Simulation summary

Crystal; Space group; System; Method; E_vac − EF [eV]
Ga2Pd3Mg3; No. 63; (010) facet, 9.9 Å thick film; DFT-r2SCAN; 4.09